Calculated properties

Formula; Symmetry; System; Theory; Result; measured
MnFeCo; Fmm2; (100) surface, 4.1 Å film; GGA-PBE; "mean density of states in a window of roughly ±0.2 eV centred on EF 1.041 states/eV per atom; near-EF spin polarization -63.00 %; largest atomic spin magnetic moment 4.196 μB"; -
SnVSe4; P2/m; 2D sheet, 2-layer slab; DFT-LDA; "mean density of states in a window of roughly ±0.2 eV centred on EF 0.618 states/eV per atom; near-EF spin polarization 53.19 %; largest atomic spin magnetic moment 0.897 μB"; -
ZnCoRuGe; F-43m; (110) slab, thickness t = 8.2 Å; GGA-PBEsol; mean density of states in a window of roughly ±0.2 eV centred on EF 0.924 states/eV per atom; -
NbSe2; P63/mmc; -; RPBE; mean density of states in a window of roughly ±0.2 eV centred on EF 0.901 states/eV per atom; -
PdTiSi2; Pmc2_1; -; GGA-PBE; mean density of states in a window of roughly ±0.2 eV centred on EF 0.428 states/eV per atom; -
SrMgScCd; P4mm; (110) surface, 7.8 Å film; DFT-LDA; mean density of states in a window of roughly ±0.2 eV centred on EF 1.236 states/eV per atom; -
dhcp Co; -; -; DFT-LDA; "mean density of states in a window of roughly ±0.2 eV centred on EF 0.981 states/eV per atom; mean Fermi velocity ⟨vF⟩ 3.055 10⁵ m/s; near-EF spin polarization -64.12 %; largest atomic spin magnetic moment 1.640 μB"; Co (phase not stated): ordered moment 1.71 μB (for Co, spin moment, 3d plus 4s, neutron diffraction)
C16 CuAl2; -; -; vdW-DF-cx; mean density of states in a window of roughly ±0.2 eV centred on EF 0.335 states/eV per atom; -